Calculated properties

4-atom In cluster on hydroxylated α-Al₂O₃(0001), with 15.3 bridging OH per nm², unreacted on the surface by rev-vdW-DF2 (remark: the same calculation in r2SCAN+rVV10 missed its lab check) => energy of the heaped or upright form less the flat-lying form 0.42 eV